r²SCAN run on ScZr2B4C (R-3m) finished: r2SCAN plasma frequency = 3.55 eV, r2SCAN square-wire resistivity ρ (w = 8 nm, T = 300 K) = 34.3 uOhm cm, r2SCAN electron-phonon resistivity at 77 K in the Ziman approximation = 0.63 uOhm cm, Drude relaxation time at 300 K (r2SCAN) = 22.9 fs, phonon-limited TCR at 300 K = 0.537 % per K, r2SCAN electrical resistivity anisotropy ratio (max/min) = 1.71
r²SCAN run on Ir5Sn6Bi intermetallic (I4mm) finished: r2SCAN plasma frequency = 1.60 eV, r2SCAN square-wire resistivity ρ (w = 8 nm, T = 300 K) = 166.2 uOhm cm, r2SCAN electron-phonon resistivity at 77 K in the Ziman approximation = 12.61 uOhm cm, Drude relaxation time at 300 K (r2SCAN) = 29.1 fs, phonon-limited temperature coefficient of resistivity α (r2SCAN, 300 K) = 0.349 % per K, ρ_max/ρ_min over crystal directions = 1.54
r²SCAN run on SrCo2Al9 intermetallic (I4_1/amd) finished: r2SCAN plasma frequency = 2.30 eV, r2SCAN square-wire resistivity ρ (w = 8 nm, T = 300 K) = 50.0 uOhm cm, r2SCAN electron-phonon resistivity at 77 K in the Ziman approximation = 8.10 uOhm cm, Drude relaxation time at 300 K (r2SCAN) = 12.5 fs, phonon-limited temperature coefficient of resistivity α (r2SCAN, 300 K) = 0.395 % per K, r2SCAN electrical resistivity anisotropy ratio (max/min) = 3.53
r²SCAN run on platinum mercury antimonide (Pt2HgSb) (Pbcm) finished: r2SCAN plasma frequency = 4.74 eV, r2SCAN square-wire resistivity ρ (w = 8 nm, T = 300 K) = 34.0 uOhm cm, electron-phonon resistivity at 77 K in the Ziman approximation = 3.54 uOhm cm, Drude relaxation time at 300 K (r2SCAN) = 12.8 fs, phonon-limited temperature coefficient of resistivity α (r2SCAN, 300 K) = 0.345 % per K, r2SCAN electrical resistivity anisotropy ratio (max/min) = 1.51
the bands' velocities (r2SCAN, with PBEsol's spin-orbit correction) run on yttrium thorium arsenide (YThAs2) (I4_1/amd) finished: r2SCAN plasma frequency = 4.57 eV
r²SCAN run on DyCuIn intermetallic (P-62m) finished: r2SCAN plasma frequency = 3.72 eV, r2SCAN square-wire resistivity ρ (w = 8 nm, T = 300 K) = 18.9 uOhm cm, r2SCAN electron-phonon resistivity at 77 K in the Ziman approximation = 5.56 uOhm cm, Drude relaxation time at 300 K (r2SCAN) = 12.9 fs, phonon-limited temperature coefficient of resistivity α (r2SCAN, 300 K) = 0.345 % per K, ρ_max/ρ_min over crystal directions = 3.21
r²SCAN run on Hf6CN (P-31c) finished: r2SCAN plasma frequency = 2.24 eV, r2SCAN square-wire resistivity ρ (w = 8 nm, T = 300 K) = 165.2 uOhm cm, r2SCAN electron-phonon resistivity at 77 K in the Ziman approximation = 23.14 uOhm cm, Drude relaxation time at 300 K (r2SCAN) = 7.0 fs, phonon-limited TCR at 300 K = 0.382 % per K, r2SCAN electrical resistivity anisotropy ratio (max/min) = 1.02
r²SCAN run on Lu3Sc4MgIr8 (Pmmm) finished: r2SCAN plasma frequency = 4.72 eV, r2SCAN square-wire resistivity ρ (w = 8 nm, T = 300 K) = 13.6 uOhm cm, r2SCAN electron-phonon resistivity at 77 K in the Ziman approximation = 0.45 uOhm cm, electron momentum relaxation time at 300 K (Drude model) = 84.1 fs, phonon-limited temperature coefficient of resistivity α (r2SCAN, 300 K) = 0.359 % per K, r2SCAN electrical resistivity anisotropy ratio (max/min) = 1.05
r²SCAN run on Hf4Si3AsTe4 (Pmm2) finished: r2SCAN plasma frequency = 3.31 eV, r2SCAN square-wire resistivity ρ (w = 8 nm, T = 300 K) = 29.8 uOhm cm, r2SCAN electron-phonon resistivity at 77 K in the Ziman approximation = 2.36 uOhm cm, Drude relaxation time at 300 K (r2SCAN) = 25.0 fs, phonon-limited temperature coefficient of resistivity α (r2SCAN, 300 K) = 0.385 % per K, r2SCAN electrical resistivity anisotropy ratio (max/min) = 21.71
r²SCAN run on Ni3InGa2 (P-6m2) finished: r2SCAN plasma frequency = 5.35 eV, r2SCAN square-wire resistivity ρ (w = 8 nm, T = 300 K) = 7.1 uOhm cm, r2SCAN electron-phonon resistivity at 77 K in the Ziman approximation = 1.07 uOhm cm, Drude relaxation time at 300 K (r2SCAN) = 23.0 fs, phonon-limited temperature coefficient of resistivity α (r2SCAN, 300 K) = 0.366 % per K, ρ_max/ρ_min over crystal directions = 8.81
r²SCAN run on potassium zirconium nitride (KZr5N6) (P-6m2) finished: r2SCAN plasma frequency = 2.49 eV, r2SCAN square-wire resistivity ρ (w = 8 nm, T = 300 K) = 111.5 uOhm cm, r2SCAN electron-phonon resistivity at 77 K in the Ziman approximation = 11.66 uOhm cm, Drude relaxation time at 300 K (r2SCAN) = 5.9 fs, phonon-limited temperature coefficient of resistivity α (r2SCAN, 300 K) = 0.434 % per K, ρ_max/ρ_min over crystal directions = 36.56
the bands' velocities (r2SCAN, with PBEsol's spin-orbit correction) run on ThB2C (Cmmm), spin-orbit: if heavy finished: r2SCAN plasma frequency = 5.49 eV
r²SCAN run on LiPd2Cu2 intermetallic (R-3m) finished: r2SCAN plasma frequency = 5.12 eV, r2SCAN square-wire resistivity ρ (w = 8 nm, T = 300 K) = 14.8 uOhm cm, r2SCAN electron-phonon resistivity at 77 K in the Ziman approximation = 0.75 uOhm cm, Drude relaxation time at 300 K (r2SCAN) = 41.6 fs, phonon-limited temperature coefficient of resistivity α (r2SCAN, 300 K) = 0.367 % per K, r2SCAN electrical resistivity anisotropy ratio (max/min) = 1.17
r²SCAN run on ordered Ta0.5Nb0.5MoCN (Pmm2) finished: r2SCAN plasma frequency = 2.42 eV, r2SCAN square-wire resistivity ρ (w = 8 nm, T = 300 K) = 39.5 uOhm cm, r2SCAN electron-phonon resistivity at 77 K in the Ziman approximation = 1.43 uOhm cm, Drude relaxation time at 300 K (r2SCAN) = 39.4 fs, phonon-limited temperature coefficient of resistivity α (r2SCAN, 300 K) = 0.497 % per K, r2SCAN electrical resistivity anisotropy ratio (max/min) = 1.74
r²SCAN run on LaNiGa2 intermetallic (Cmcm) finished: r2SCAN plasma frequency = 3.95 eV, r2SCAN square-wire resistivity ρ (w = 8 nm, T = 300 K) = 33.8 uOhm cm, r2SCAN electron-phonon resistivity at 77 K in the Ziman approximation = 5.22 uOhm cm, Drude relaxation time at 300 K (r2SCAN) = 10.9 fs, phonon-limited temperature coefficient of resistivity α (r2SCAN, 300 K) = 0.353 % per K, ρ_max/ρ_min over crystal directions = 1.61
the bands' velocities (r2SCAN, with PBEsol's spin-orbit correction) run on Ti4RuOs3 (Im-3m), spin-orbit: if heavy finished: r2SCAN plasma frequency = 4.00 eV
r²SCAN run on Dy5Ga2Sn9 intermetallic (Immm) finished: r2SCAN plasma frequency = 4.18 eV, r2SCAN square-wire resistivity ρ (w = 8 nm, T = 300 K) = 41.0 uOhm cm, r2SCAN electron-phonon resistivity at 77 K in the Ziman approximation = 7.61 uOhm cm, Drude relaxation time at 300 K (r2SCAN) = 7.7 fs, phonon-limited temperature coefficient of resistivity α (r2SCAN, 300 K) = 0.344 % per K, r2SCAN electrical resistivity anisotropy ratio (max/min) = 2.50
the bands' velocities (r2SCAN, with PBEsol's spin-orbit correction) run on LuScSbAs (R3m), spin-orbit: if heavy finished: r2SCAN plasma frequency = 2.57 eV
r²SCAN run on dysprosium copper germanide (Dy2Cu2Ge3) (Cmcm) finished: r2SCAN plasma frequency = 2.96 eV, r2SCAN square-wire resistivity ρ (w = 8 nm, T = 300 K) = 47.7 uOhm cm, r2SCAN electron-phonon resistivity at 77 K in the Ziman approximation = 6.37 uOhm cm, Drude relaxation time at 300 K (r2SCAN) = 15.3 fs, phonon-limited temperature coefficient of resistivity α (r2SCAN, 300 K) = 0.355 % per K, ρ_max/ρ_min over crystal directions = 3.19
the bands' velocities (r2SCAN, with PBEsol's spin-orbit correction) run on lanthanum thorium phosphide (La3ThP4) (Pm-3m), spin-orbit: if heavy finished: r2SCAN plasma frequency = 3.26 eV
r²SCAN run on MgHfAgB3 (R-3m) finished: r2SCAN plasma frequency = 4.02 eV, r2SCAN square-wire resistivity ρ (w = 8 nm, T = 300 K) = 21.5 uOhm cm, r2SCAN electron-phonon resistivity at 77 K in the Ziman approximation = 1.76 uOhm cm, electron momentum relaxation time at 300 K (Drude model) = 26.9 fs, phonon-limited temperature coefficient of resistivity α (r2SCAN, 300 K) = 0.410 % per K, r2SCAN electrical resistivity anisotropy ratio (max/min) = 4.73
r²SCAN run on Sc5HfN5 (C2/m) finished: r2SCAN plasma frequency = 3.82 eV, r2SCAN square-wire resistivity ρ (w = 8 nm, T = 300 K) = 34.3 uOhm cm, r2SCAN electron-phonon resistivity at 77 K in the Ziman approximation = 0.89 uOhm cm, electron momentum relaxation time at 300 K (Drude model) = 16.8 fs, phonon-limited temperature coefficient of resistivity α (r2SCAN, 300 K) = 0.499 % per K, r2SCAN electrical resistivity anisotropy ratio (max/min) = 1.27
the bands' velocities (r2SCAN, with PBEsol's spin-orbit correction) run on titanium tungsten nitride (TiWN2) (P-6m2), spin-orbit: if heavy finished: r2SCAN plasma frequency = 1.59 eV
the bands' velocities (r2SCAN, with PBEsol's spin-orbit correction) run on hafnium zirconium aluminum silicide (HfZrAl5Si) (Imm2) finished: r2SCAN plasma frequency = 4.61 eV